r2SCAN+D3(BJ) run on ordered HfS1.5Se0.5 [Pm, No. 6], ultrathin sheet, 3 ML finished: electron affinity = 5.16 eV